{"formula": "zirconia", "sg": "Pca2_1", "case": "polar orthorhombic cell, lattice parameters b < c < a, shear along [010] on (001), other stresses fully relaxed", "xc": "DFT (r2SCAN)", "stiffness of the softest long-wavelength acoustic wave (at 9.6% shear strain) [GPa]": 7.9}